Computed values

Calculations on a freestanding sheet of SnS with HSE06@PBE yield a calculated band gap of 1.79 eV. Calculations on Th2SbN2 [I4/mmm, tetragonal] ((001) in-plane biaxial strain of -2%) with r²SCAN+SOC yield a calculated band gap of 0.00 eV. With GGA-PBE, we obtain for Ti2LiO4 spinel ((001) in-plane biaxial strain of +4.5%) a calculated band gap of 0.00 eV. With rev-vdW-DF2, we obtain for MoPtTe4 [P-6m2, hexagonal] ((0001) in-plane biaxial strain of -1%) a calculated band gap of 0.00 eV. Calculations on NbTa2C3 [I4/mmm, tetragonal] with DFT-LDA yield a calculated band gap of 0.00 eV. Calculations on Sr2FeNbO6 [P4/mmm] (+3% biaxial strain in the (110) plane) with GGA-PBEsol yield a calculated band gap of 0.00 eV. Measurements on unstrained Sr2FeNbO6 (cubic double perovskite, Fm-3m) find a band gap of 2.06 eV. With HSE06@PBE, we obtain for Ge2SSe3 [C2, monoclinic] (under uniaxial strain of +0.8% in the [001] direction) a calculated band gap of 2.64 eV. With PBE0@PBE, we obtain for Sn2Ge3S2Te3 [Cm, monoclinic] (under uniaxial strain of -2.4% in the [010] direction) a calculated band gap of 1.10 eV. Calculations on TlCsBrF2 [Imm2, orthorhombic] (under uniaxial strain of +2% in the [001] direction) with PBE+D3(BJ) yield a calculated band gap of 2.34 eV. Calculations on GaAs with r²SCAN yield a calculated band gap of 0.93 eV. As measured, it has a band gap of 1.43 eV (zincblende). With HSE06+D3(BJ), we obtain for Cd3Hg2S3Se2 [R3m] (-0.5% biaxial strain in the (0001) plane) a calculated band gap of 0.62 eV. Calculations on MoAsI [P-6m2] with r²SCAN yield a calculated band gap of 0.00 eV.